YAG (Y3Al5O12) (Ia-3d), interstitial P / HSE06 hybrid DFT (remark: the guest may have taken a host atom's site) / distance from the P atom to its nearest neighbour, Al (charge -3) 2.19 Å